Relaxed structures from a DFT study of Ir(EtCp)(cod) adsorbed on Ir(100)

They can include metastable forms and reference structures, such as a clean host or a free molecule. Learned potentials proposed many of the starting structures, and made any amorphous part.

A slab (C15H21Ir126), relaxed in rev-vdW-DF2 with the first 75 atoms held:
162
Lattice="13.643 0 0 0 13.643 0 0 0 27.5" pbc="T T F"
Ir 0 0 6
Ir 2.729 0 6
Ir 5.457 0 6
Ir 8.186 0 6
Ir 10.914 0 6
Ir 0 2.729 6
Ir 2.729 2.729 6
Ir 5.457 2.729 6
Ir 8.186 2.729 6
Ir 10.914 2.729 6
Ir 0 5.457 6
Ir 2.729 5.457 6
Ir 5.457 5.457 6
Ir 8.186 5.457 6
Ir 10.914 5.457 6
Ir 0 8.186 6
Ir 2.729 8.186 6
Ir 5.457 8.186 6
Ir 8.186 8.186 6
Ir 10.914 8.186 6
Ir 0 10.914 6
Ir 2.729 10.914 6
Ir 5.457 10.914 6
Ir 8.186 10.914 6
Ir 10.914 10.914 6
Ir 1.364 1.364 7.929
Ir 4.093 1.364 7.929
Ir 6.822 1.364 7.929
Ir 9.55 1.364 7.929
Ir 12.279 1.364 7.929
Ir 1.364 4.093 7.929
Ir 4.093 4.093 7.929
Ir 6.822 4.093 7.929
Ir 9.55 4.093 7.929
Ir 12.279 4.093 7.929
Ir 1.364 6.822 7.929
Ir 4.093 6.822 7.929
Ir 6.822 6.822 7.929
Ir 9.55 6.822 7.929
Ir 12.279 6.822 7.929
Ir 1.364 9.55 7.929
Ir 4.093 9.55 7.929
Ir 6.822 9.55 7.929
Ir 9.55 9.55 7.929
Ir 12.279 9.55 7.929
Ir 1.364 12.279 7.929
Ir 4.093 12.279 7.929
Ir 6.822 12.279 7.929
Ir 9.55 12.279 7.929
Ir 12.279 12.279 7.929
Ir 0 0 9.859
Ir 2.729 0 9.859
Ir 5.457 0 9.859
Ir 8.186 0 9.859
Ir 10.914 0 9.859
Ir 0 2.729 9.859
Ir 2.729 2.729 9.859
Ir 5.457 2.729 9.859
Ir 8.186 2.729 9.859
Ir 10.914 2.729 9.859
Ir 0 5.457 9.859
Ir 2.729 5.457 9.859
Ir 5.457 5.457 9.859
Ir 8.186 5.457 9.859
Ir 10.914 5.457 9.859
Ir 0 8.186 9.859
Ir 2.729 8.186 9.859
Ir 5.457 8.186 9.859
Ir 8.186 8.186 9.859
Ir 10.914 8.186 9.859
Ir 0 10.914 9.859
Ir 2.729 10.914 9.859
Ir 5.457 10.914 9.859
Ir 8.186 10.914 9.859
Ir 10.914 10.914 9.859
Ir 1.36 1.369 11.802
Ir 4.099 1.363 11.82
Ir 6.816 1.357 11.827
Ir 9.55 1.367 11.81
Ir 12.275 1.37 11.808
Ir 1.358 4.097 11.809
Ir 4.094 4.091 11.809
Ir 6.826 4.093 11.809
Ir 9.551 4.094 11.812
Ir 12.278 4.094 11.814
Ir 1.363 6.823 11.811
Ir 4.092 6.819 11.807
Ir 6.826 6.821 11.808
Ir 9.552 6.821 11.812
Ir 12.278 6.822 11.812
Ir 4.091 9.547 11.818
Ir 6.825 9.547 11.82
Ir 9.552 9.546 11.808
Ir 12.281 9.548 11.813
Ir 1.368 9.554 11.827
Ir 1.361 12.27 11.815
Ir 4.089 12.285 11.808
Ir 6.827 12.281 11.816
Ir 9.553 12.28 11.807
Ir 12.28 12.277 11.81
Ir 2.691 0.023 13.616
Ir 10.916 0.002 13.629
Ir 13.631 0.002 13.627
Ir 0 2.728 13.631
Ir 2.727 2.737 13.627
Ir 5.462 2.745 13.631
Ir 8.187 2.728 13.633
Ir 10.912 2.73 13.631
Ir 0 5.459 13.632
Ir 2.728 5.456 13.63
Ir 5.459 5.456 13.629
Ir 8.186 5.457 13.632
Ir 10.915 5.457 13.631
Ir 0.001 8.186 13.633
Ir 2.731 8.172 13.633
Ir 5.457 8.165 13.629
Ir 8.187 8.186 13.633
Ir 10.915 8.185 13.632
Ir 5.462 10.918 13.644
Ir 8.207 10.916 13.629
Ir 10.916 10.913 13.63
Ir 13.63 10.916 13.637
Ir 8.203 13.641 13.633
Ir 2.739 10.937 13.693
Ir 5.448 13.636 13.697
C 4.961 11.441 15.673
C 3.465 11.226 15.762
C 5.205 12.932 15.819
H 3.35 1.848 15.93
H 5.654 10.71 16.134
H 3.111 10.265 16.166
H 6.174 13.28 16.199
C 2.953 12.483 16.369
C 3.961 13.502 16.369
H 5.765 2.067 16.459
H 1.901 12.664 16.595
C 3.762 1.282 16.798
C 5.03 1.982 17.277
H 2.968 1.315 17.562
H 4.798 3.003 17.612
Ir 4.39 11.898 17.945
H 5.503 1.439 18.111
H 6.408 10.118 18.34
H 6.876 12.437 18.808
C 5.726 10.63 19.032
H 2.118 11.094 19.069
H 2.601 13.45 19.212
C 6.021 11.994 19.334
H 4.705 8.8 19.374
C 3.092 11.362 19.497
C 3.388 12.772 19.565
C 4.957 9.703 19.951
H 4.499 0.796 20.271
C 3.659 10.344 20.482
C 4.322 13.397 20.579
H 2.91 9.559 20.659
C 5.668 12.651 20.662
H 5.598 9.364 20.788
H 6.465 13.358 20.937
H 3.829 10.83 21.455
H 5.646 11.89 21.456
H 3.836 13.447 21.572

A slab (C15H21Ir126), relaxed in rev-vdW-DF2 with the first 75 atoms held:
162
Lattice="13.643 0 0 0 13.643 0 0 0 27.5" pbc="T T F"
Ir 0 0 6
Ir 2.729 0 6
Ir 5.457 0 6
Ir 8.186 0 6
Ir 10.914 0 6
Ir 0 2.729 6
Ir 2.729 2.729 6
Ir 5.457 2.729 6
Ir 8.186 2.729 6
Ir 10.914 2.729 6
Ir 0 5.457 6
Ir 2.729 5.457 6
Ir 5.457 5.457 6
Ir 8.186 5.457 6
Ir 10.914 5.457 6
Ir 0 8.186 6
Ir 2.729 8.186 6
Ir 5.457 8.186 6
Ir 8.186 8.186 6
Ir 10.914 8.186 6
Ir 0 10.914 6
Ir 2.729 10.914 6
Ir 5.457 10.914 6
Ir 8.186 10.914 6
Ir 10.914 10.914 6
Ir 1.364 1.364 7.929
Ir 4.093 1.364 7.929
Ir 6.822 1.364 7.929
Ir 9.55 1.364 7.929
Ir 12.279 1.364 7.929
Ir 1.364 4.093 7.929
Ir 4.093 4.093 7.929
Ir 6.822 4.093 7.929
Ir 9.55 4.093 7.929
Ir 12.279 4.093 7.929
Ir 1.364 6.822 7.929
Ir 4.093 6.822 7.929
Ir 6.822 6.822 7.929
Ir 9.55 6.822 7.929
Ir 12.279 6.822 7.929
Ir 1.364 9.55 7.929
Ir 4.093 9.55 7.929
Ir 6.822 9.55 7.929
Ir 9.55 9.55 7.929
Ir 12.279 9.55 7.929
Ir 1.364 12.279 7.929
Ir 4.093 12.279 7.929
Ir 6.822 12.279 7.929
Ir 9.55 12.279 7.929
Ir 12.279 12.279 7.929
Ir 0 0 9.859
Ir 2.729 0 9.859
Ir 5.457 0 9.859
Ir 8.186 0 9.859
Ir 10.914 0 9.859
Ir 0 2.729 9.859
Ir 2.729 2.729 9.859
Ir 5.457 2.729 9.859
Ir 8.186 2.729 9.859
Ir 10.914 2.729 9.859
Ir 0 5.457 9.859
Ir 2.729 5.457 9.859
Ir 5.457 5.457 9.859
Ir 8.186 5.457 9.859
Ir 10.914 5.457 9.859
Ir 0 8.186 9.859
Ir 2.729 8.186 9.859
Ir 5.457 8.186 9.859
Ir 8.186 8.186 9.859
Ir 10.914 8.186 9.859
Ir 0 10.914 9.859
Ir 2.729 10.914 9.859
Ir 5.457 10.914 9.859
Ir 8.186 10.914 9.859
Ir 10.914 10.914 9.859
Ir 1.371 1.363 11.811
Ir 4.096 1.364 11.806
Ir 6.821 1.363 11.805
Ir 9.554 1.363 11.83
Ir 12.272 1.366 11.811
Ir 1.366 4.097 11.818
Ir 4.093 4.096 11.81
Ir 6.82 4.1 11.804
Ir 9.56 4.081 11.823
Ir 12.282 4.09 11.825
Ir 1.369 6.824 11.807
Ir 4.095 6.822 11.812
Ir 6.821 6.822 11.812
Ir 9.543 6.821 11.806
Ir 12.28 6.821 11.806
Ir 1.367 9.55 11.809
Ir 4.095 9.548 11.81
Ir 6.821 9.549 11.812
Ir 9.545 9.55 11.807
Ir 12.28 9.547 11.806
Ir 1.364 12.277 11.822
Ir 4.093 12.276 11.807
Ir 6.821 12.272 11.805
Ir 9.553 12.286 11.822
Ir 12.279 12.274 11.816
Ir 2.743 -0.001 13.629
Ir 2.745 2.728 13.627
Ir 5.456 2.729 13.627
Ir 8.154 2.73 13.628
Ir 0.002 5.475 13.633
Ir 2.728 5.459 13.632
Ir 5.457 5.457 13.631
Ir 8.185 5.457 13.633
Ir 10.915 5.484 13.626
Ir 0.002 8.183 13.629
Ir 2.73 8.187 13.631
Ir 5.457 8.186 13.63
Ir 8.185 8.185 13.631
Ir 10.914 8.185 13.626
Ir -0.001 10.893 13.633
Ir 2.733 10.914 13.629
Ir 5.457 10.914 13.63
Ir 8.184 10.914 13.632
Ir 10.912 10.89 13.626
Ir 5.457 13.641 13.627
Ir 8.159 13.64 13.631
Ir 13.636 0.016 13.665
Ir 0.017 2.716 13.67
Ir 10.88 2.778 13.7
Ir 10.911 13.599 13.689
C 13.162 0.545 15.699
C 10.916 1.539 15.749
C 13.275 2.067 15.685
C 11.674 0.267 15.787
H 9.84 1.621 15.912
C 11.907 2.619 15.909
H 11.688 3.682 16.036
H 0.314 11.428 15.972
H 11.268 12.978 16.193
H 0.457 2.498 16.269
H 1.491 0.01 16.374
C 0.449 13.482 16.698
C 0.202 11.997 16.921
H 12.836 11.788 17.309
H 0.934 11.584 17.631
H 0.353 0.368 17.674
Ir 11.655 1.557 17.863
H 10.188 3.772 18.094
H 12.538 3.958 18.626
H 10.332 12.994 18.64
C 10.578 3.066 18.838
H 8.508 0.859 18.914
C 10.544 0.302 19.146
C 11.982 3.171 19.154
H 12.555 13.278 19.535
C 9.311 1.023 19.649
C 11.861 0.471 19.687
H 8.592 3.071 19.663
C 9.541 2.54 19.822
H 0.045 2.777 20.352
C 12.594 2.76 20.477
H 8.961 0.573 20.596
H 9.858 2.773 20.849
C 12.154 1.345 20.902
H 12.361 3.504 21.262
H 12.949 0.878 21.501
H 11.269 1.389 21.554

A slab (C15H21Ir126), relaxed in rev-vdW-DF2 with the first 75 atoms held:
162
Lattice="13.643 0 0 0 13.643 0 0 0 27.5" pbc="T T F"
Ir 0 0 6
Ir 2.729 0 6
Ir 5.457 0 6
Ir 8.186 0 6
Ir 10.914 0 6
Ir 0 2.729 6
Ir 2.729 2.729 6
Ir 5.457 2.729 6
Ir 8.186 2.729 6
Ir 10.914 2.729 6
Ir 0 5.457 6
Ir 2.729 5.457 6
Ir 5.457 5.457 6
Ir 8.186 5.457 6
Ir 10.914 5.457 6
Ir 0 8.186 6
Ir 2.729 8.186 6
Ir 5.457 8.186 6
Ir 8.186 8.186 6
Ir 10.914 8.186 6
Ir 0 10.914 6
Ir 2.729 10.914 6
Ir 5.457 10.914 6
Ir 8.186 10.914 6
Ir 10.914 10.914 6
Ir 1.364 1.364 7.929
Ir 4.093 1.364 7.929
Ir 6.822 1.364 7.929
Ir 9.55 1.364 7.929
Ir 12.279 1.364 7.929
Ir 1.364 4.093 7.929
Ir 4.093 4.093 7.929
Ir 6.822 4.093 7.929
Ir 9.55 4.093 7.929
Ir 12.279 4.093 7.929
Ir 1.364 6.822 7.929
Ir 4.093 6.822 7.929
Ir 6.822 6.822 7.929
Ir 9.55 6.822 7.929
Ir 12.279 6.822 7.929
Ir 1.364 9.55 7.929
Ir 4.093 9.55 7.929
Ir 6.822 9.55 7.929
Ir 9.55 9.55 7.929
Ir 12.279 9.55 7.929
Ir 1.364 12.279 7.929
Ir 4.093 12.279 7.929
Ir 6.822 12.279 7.929
Ir 9.55 12.279 7.929
Ir 12.279 12.279 7.929
Ir 0 0 9.859
Ir 2.729 0 9.859
Ir 5.457 0 9.859
Ir 8.186 0 9.859
Ir 10.914 0 9.859
Ir 0 2.729 9.859
Ir 2.729 2.729 9.859
Ir 5.457 2.729 9.859
Ir 8.186 2.729 9.859
Ir 10.914 2.729 9.859
Ir 0 5.457 9.859
Ir 2.729 5.457 9.859
Ir 5.457 5.457 9.859
Ir 8.186 5.457 9.859
Ir 10.914 5.457 9.859
Ir 0 8.186 9.859
Ir 2.729 8.186 9.859
Ir 5.457 8.186 9.859
Ir 8.186 8.186 9.859
Ir 10.914 8.186 9.859
Ir 0 10.914 9.859
Ir 2.729 10.914 9.859
Ir 5.457 10.914 9.859
Ir 8.186 10.914 9.859
Ir 10.914 10.914 9.859
Ir 1.365 1.366 11.812
Ir 4.092 1.366 11.814
Ir 6.815 1.368 11.809
Ir 9.551 1.363 11.809
Ir 12.283 1.365 11.809
Ir 1.366 4.092 11.812
Ir 4.092 4.093 11.812
Ir 6.82 4.094 11.811
Ir 9.549 4.091 11.807
Ir 12.283 4.093 11.808
Ir 1.365 6.817 11.808
Ir 4.095 6.819 11.813
Ir 6.825 6.825 11.826
Ir 9.549 6.819 11.818
Ir 12.281 6.82 11.821
Ir 4.094 9.549 11.809
Ir 6.818 9.541 11.815
Ir 1.367 9.551 11.807
Ir 9.547 9.557 11.809
Ir 12.284 9.552 11.817
Ir 1.363 12.281 11.81
Ir 4.089 12.285 11.808
Ir 6.818 12.283 11.802
Ir 9.556 12.277 11.82
Ir 12.273 12.272 11.827
Ir 0.001 -0.001 13.632
Ir 2.727 0.001 13.631
Ir 5.457 -0.001 13.631
Ir 8.184 0.01 13.627
Ir 10.919 0.017 13.63
Ir 0.001 2.728 13.632
Ir 2.729 2.729 13.631
Ir 5.457 2.731 13.632
Ir 8.185 2.728 13.63
Ir 10.916 2.728 13.629
Ir 8.188 5.443 13.632
Ir 10.914 5.437 13.63
Ir 0.001 5.457 13.633
Ir 2.729 5.457 13.632
Ir 5.458 5.457 13.633
Ir 0.021 8.187 13.63
Ir 2.73 8.185 13.63
Ir 5.443 8.188 13.637
Ir 10.918 8.191 13.649
Ir 0.018 10.912 13.633
Ir 2.73 10.916 13.629
Ir 5.445 10.916 13.626
Ir 8.147 10.937 13.617
Ir 8.196 8.206 13.689
Ir 10.907 10.909 13.698
C 10.41 8.723 15.677
C 8.914 8.505 15.756
C 10.646 10.216 15.826
H 8.782 12.785 15.887
H 8.561 7.548 16.169
H 11.097 8.001 16.158
H 11.61 10.572 16.212
C 8.386 9.768 16.334
C 9.39 10.793 16.342
H 7.329 9.946 16.542
H 11.187 13.011 16.455
C 9.182 12.218 16.762
C 10.439 12.923 17.262
H 8.374 12.251 17.512
H 10.198 0.301 17.591
Ir 9.788 9.232 17.951
H 10.901 12.382 18.103
H 11.877 7.568 18.467
H 12.204 9.916 18.904
H 7.516 8.328 18.994
C 11.14 8.056 19.118
H 7.866 10.709 19.107
C 11.35 9.44 19.402
H 10.201 6.182 19.459
C 8.455 8.656 19.458
C 8.672 10.082 19.507
C 10.382 7.108 20.026
H 9.662 11.82 20.221
C 9.032 7.69 20.489
C 9.528 10.776 20.544
H 8.317 6.871 20.653
C 10.907 10.105 20.698
H 11.004 6.82 20.895
H 11.653 10.86 20.989
H 9.136 8.204 21.457
H 10.893 9.361 21.509
H 8.999 10.82 21.514

A slab (C15H21Ir126), relaxed in rev-vdW-DF2 with the first 75 atoms held:
162
Lattice="13.643 0 0 0 13.643 0 0 0 27.5" pbc="T T F"
Ir 0 0 6
Ir 2.729 0 6
Ir 5.457 0 6
Ir 8.186 0 6
Ir 10.914 0 6
Ir 0 2.729 6
Ir 2.729 2.729 6
Ir 5.457 2.729 6
Ir 8.186 2.729 6
Ir 10.914 2.729 6
Ir 0 5.457 6
Ir 2.729 5.457 6
Ir 5.457 5.457 6
Ir 8.186 5.457 6
Ir 10.914 5.457 6
Ir 0 8.186 6
Ir 2.729 8.186 6
Ir 5.457 8.186 6
Ir 8.186 8.186 6
Ir 10.914 8.186 6
Ir 0 10.914 6
Ir 2.729 10.914 6
Ir 5.457 10.914 6
Ir 8.186 10.914 6
Ir 10.914 10.914 6
Ir 1.364 1.364 7.929
Ir 4.093 1.364 7.929
Ir 6.822 1.364 7.929
Ir 9.55 1.364 7.929
Ir 12.279 1.364 7.929
Ir 1.364 4.093 7.929
Ir 4.093 4.093 7.929
Ir 6.822 4.093 7.929
Ir 9.55 4.093 7.929
Ir 12.279 4.093 7.929
Ir 1.364 6.822 7.929
Ir 4.093 6.822 7.929
Ir 6.822 6.822 7.929
Ir 9.55 6.822 7.929
Ir 12.279 6.822 7.929
Ir 1.364 9.55 7.929
Ir 4.093 9.55 7.929
Ir 6.822 9.55 7.929
Ir 9.55 9.55 7.929
Ir 12.279 9.55 7.929
Ir 1.364 12.279 7.929
Ir 4.093 12.279 7.929
Ir 6.822 12.279 7.929
Ir 9.55 12.279 7.929
Ir 12.279 12.279 7.929
Ir 0 0 9.859
Ir 2.729 0 9.859
Ir 5.457 0 9.859
Ir 8.186 0 9.859
Ir 10.914 0 9.859
Ir 0 2.729 9.859
Ir 2.729 2.729 9.859
Ir 5.457 2.729 9.859
Ir 8.186 2.729 9.859
Ir 10.914 2.729 9.859
Ir 0 5.457 9.859
Ir 2.729 5.457 9.859
Ir 5.457 5.457 9.859
Ir 8.186 5.457 9.859
Ir 10.914 5.457 9.859
Ir 0 8.186 9.859
Ir 2.729 8.186 9.859
Ir 5.457 8.186 9.859
Ir 8.186 8.186 9.859
Ir 10.914 8.186 9.859
Ir 0 10.914 9.859
Ir 2.729 10.914 9.859
Ir 5.457 10.914 9.859
Ir 8.186 10.914 9.859
Ir 10.914 10.914 9.859
Ir 1.365 1.367 11.806
Ir 4.096 1.364 11.808
Ir 6.823 1.366 11.811
Ir 9.55 1.366 11.812
Ir 12.276 1.364 11.81
Ir 1.365 4.092 11.805
Ir 4.1 4.091 11.805
Ir 6.823 4.092 11.812
Ir 9.549 4.092 11.812
Ir 12.272 4.091 11.805
Ir 1.365 6.825 11.83
Ir 4.087 6.823 11.821
Ir 6.822 6.817 11.807
Ir 9.55 6.814 11.806
Ir 12.29 6.831 11.823
Ir 1.363 9.544 11.811
Ir 4.097 9.551 11.816
Ir 6.825 9.551 11.806
Ir 9.551 9.552 11.806
Ir 12.282 9.554 11.826
Ir 1.365 12.285 11.812
Ir 4.094 12.278 11.822
Ir 6.822 12.281 11.809
Ir 9.547 12.284 11.807
Ir 12.274 12.281 11.818
Ir 0.001 0.016 13.627
Ir 2.729 0.014 13.63
Ir 5.457 0.004 13.629
Ir 8.185 0.001 13.631
Ir 10.913 -0.001 13.632
Ir -0.001 2.727 13.627
Ir 2.73 2.728 13.628
Ir 5.458 2.729 13.63
Ir 8.186 2.728 13.63
Ir 10.915 2.729 13.631
Ir 2.732 5.431 13.631
Ir 13.642 5.425 13.628
Ir 5.457 5.455 13.632
Ir 8.186 5.457 13.631
Ir 10.915 5.457 13.633
Ir 5.48 8.183 13.626
Ir 8.186 8.185 13.626
Ir 10.886 8.186 13.626
Ir 5.478 10.914 13.633
Ir 8.188 10.916 13.629
Ir 10.896 10.917 13.633
Ir 2.771 8.184 13.685
Ir 13.593 8.151 13.701
Ir 0.013 10.931 13.67
Ir 2.713 10.906 13.67
C 2.179 10.409 15.695
C 0.658 10.543 15.683
C 1.155 8.178 15.755
C 2.439 8.916 15.77
H 1.06 7.103 15.911
C 0.09 9.184 15.918
H 12.666 8.979 16.034
H 4.937 11.227 15.992
H 3.355 8.503 16.206
H 0.241 11.376 16.267
H 2.698 12.357 16.447
C 2.884 11.304 16.725
C 4.371 11.065 16.934
H 4.591 10.04 17.274
H 2.357 11.159 17.699
H 4.777 11.765 17.679
Ir 1.133 8.899 17.876
H 12.59 7.378 17.987
H 12.338 9.7 18.614
H 3.35 7.596 18.655
H 1.885 5.728 18.825
C 13.271 7.752 18.764
C 2.383 7.768 19.147
C 13.126 9.139 19.137
H 13.292 5.731 19.503
C 1.678 6.5 19.582
H 2.995 9.774 19.634
C 0.151 6.685 19.718
C 2.17 9.057 19.734
H 13.436 10.794 20.429
H 2.11 6.127 20.529
C 13.485 9.697 20.498
H 13.522 6.952 20.75
C 1.26 9.278 20.938
H 12.73 9.401 21.25
H 1.226 8.365 21.552
H 1.69 10.059 21.58
